Simulation summary

SrSnF₆ (P312), [11-20], [1-100] shear strain component = +3.6%
functional: HSE06
computed smallest direct gap: 8.051 eV